Computed values

Crystal & Space group & System & Method & Remark & Result \\
\hline
Ga-III & No. 139 & (110) face, 10.0 Å film & PBEsol+D3 & doubtful & density of states within about 0.2 eV of the Fermi energy 0.543 states/eV per atom \\
TaNi & P4/nmm & - & HSE & - & density of states within about 0.2 eV of the Fermi energy 0.412 states/eV per atom; Fermi velocity averaged over the Fermi surface 5.719 10⁵ m/s \\
tetragonal In$_4$Ag & No. 87 & - & r²SCAN & - & density of states within about 0.2 eV of the Fermi energy 0.434 states/eV per atom \\
tetragonal SnNiRhLaAs & No. 129 & (101) face, 11.9 Å film & HSE & - & density of states within about 0.2 eV of the Fermi energy 0.451 states/eV per atom \\
rhombohedral PdPtSi$_4$ & No. 166 & (11-20) face, 6.1 Å film & MS-B86bl & - & density of states within about 0.2 eV of the Fermi energy 0.341 states/eV per atom \\
trigonal WTa$_2$ & No. 164 & (10-10) face, 7.9 Å film & GGA-PBEsol & - & density of states within about 0.2 eV of the Fermi energy 1.194 states/eV per atom \\
orthorhombic PtTiSi$_2$ & No. 31 & (100) face, 4.0 Å film & HSE & - & density of states within about 0.2 eV of the Fermi energy 0.402 states/eV per atom \\
rhombohedral Hf$_2$PSe$_2$ & No. 166 & atomically thin sheet, 3 layers & OFR2 & - & density of states within about 0.2 eV of the Fermi energy 0.313 states/eV per atom \\
rhombohedral GaV$_2$C & No. 160 & - & mTASK & - & density of states within about 0.2 eV of the Fermi energy 0.506 states/eV per atom; Fermi velocity averaged over the Fermi surface 3.477 10⁵ m/s \\
Heusler SnPd$_2$Hf & No. 225 & (110) face, 11.5 Å film & optB88-vdW & - & density of states within about 0.2 eV of the Fermi energy 0.636 states/eV per atom \\
Ni3Si4 & C2/m & (001) surface, 17.9 Å film & MS-PBEl & - & density of states within about 0.2 eV of the Fermi energy 0.296 states/eV per atom \\
hexagonal Co$_5$Ir & No. 189 & (10-10) face, 7.5 Å film & r²SCAN & - & density of states within about 0.2 eV of the Fermi energy 0.795 states/eV per atom; spin polarisation near the Fermi level -63.21 %; maximum local spin moment 2.148 μ_B \\